Calculated properties

With DFT (r2SCAN), we obtain for LaRuGe (P4/nmm) a magnetization M of 0.00 μ_B/atom.